Computed values

Mg3ZrRh4 in P4/mmm | r2SCAN | imaginary dielectric function ε_2 (interband only) at 0.5 eV: 36 | imaginary dielectric function ε_2 (interband only) at 0.75 eV: 48 | imaginary dielectric function ε_2 (interband only) at 1 eV: 27 | imaginary dielectric function ε_2 (interband only) at 1.25 eV: 20 | imaginary dielectric function ε_2 (interband only) at 1.5 eV: 23 | imaginary dielectric function ε_2 (interband only) at 2 eV: 20
ordered ZnGa2.5Al2.5 in C2/m | r2SCAN | per-atom electron population of the occupied Zn(3d) states: 9.9 | E_F-referenced center of mass of the occupied Zn 3d partial DOS: -7.87 eV | per-atom electron population of the occupied Ga(4s) states: 1.2 | E_F-referenced center of mass of the occupied Ga 4s partial DOS: -5.78 eV | per-atom electron population of the occupied Ga(4p) states: 2.0 | E_F-referenced center of mass of the occupied Ga 4p partial DOS: -4.10 eV
NpI2Cl3 in Imm2 | HSE06 | calculated band-gap energy: 0.62 eV
SrLaZnRuO6 in Pc | r2SCAN | effective mass of electrons: 16.00 m0
Ba2IrPtSn4 in Amm2 | r2SCAN | elastic modulus c11: 101 GPa | elastic modulus c12: 69.0 GPa | elastic modulus c13: 36.4 GPa | elastic modulus c22: 120 GPa | elastic modulus c23: 39.2 GPa | elastic modulus c33: 74.7 GPa
(NH4)2MnCl6 in I4/m | r²SCAN+U+rVV10 shifted to the HSE06 gap | calculated absorption onset relative to the band gap: 0.49 eV | direct absorption onset at α = 10 μm⁻¹: 2.64 eV | direct absorption coefficient at 589 nm: 0.16 per μm | ideal PCE at 0.5 μm absorber thickness (direct transitions only): 13.5 %
Na3MnNp2Te6 in C2/m | r²SCAN+rVV10 | spontaneous magnetization: 0.38 T | spin polarization of the density of states at the Fermi level: 100 %
FeIn(AsO4)2 in I-4m2 | r²SCAN+U | shear modulus G: 64.3 GPa | Young modulus: 170 GPa | Poisson's ratio: 0.32 | density ρ: 5.42 g cm⁻³ | bulk modulus B: 155 GPa | universal anisotropy factor A_U: 0.76
Mg2RhPd9 in P4/mmm | r2SCAN | magnetic moment per atom: 0.00 μ_B/atom
NaTe6 in C2/c | r²SCAN+rVV10 | per-atom electron population of the occupied Te(5s) states: 1.9 | E_F-referenced center of mass of the occupied Te 5s partial DOS: -11.37 eV | per-atom electron population of the occupied Te(5p) states: 4.1 | E_F-referenced center of mass of the occupied Te 5p partial DOS: -3.03 eV
HfPd4Au3 in P4/mmm | r2SCAN | imaginary dielectric function ε_2 (interband only) at 0.5 eV: 23 | imaginary dielectric function ε_2 (interband only) at 0.75 eV: 15 | imaginary dielectric function ε_2 (interband only) at 1 eV: 22 | imaginary dielectric function ε_2 (interband only) at 1.25 eV: 31 | imaginary dielectric function ε_2 (interband only) at 1.5 eV: 33 | imaginary dielectric function ε_2 (interband only) at 2 eV: 38
BiNiF5 in C2/c | r²SCAN+U | electron effective mass for density of states calculations: 6.5 m0 | N_C (300 K): 4.2e+20 cm^-3 | energy distance to the next-lowest conduction band with the same spin orientation: 0.27 eV | effective mass of holes: 2.7 m0 | valence-band density-of-states effective mass: 3.7 m0 | effective valence band density of states (300 K): 1.8e+20 cm^-3